Calculated properties

ScSi2NbO8 (I-4m2, no. 119) | MACE-MPA-0 (machine-learned potential) | mean atomic volume 11 Å3/atom
Pb2AlBiO6 (Fm-3m), at 12 GPa | r2SCAN meta-GGA | lattice constant a 7.828 Å | density ρ 10.33 g/cm³ | ⟨dNN⟩ 2.066 Å | shortest Pb–X distance (X in the first shell) 2.769 Å | longest center-to-vertex distance in the Pb coordination polyhedron 2.769 Å | volumetric strain -6.275 %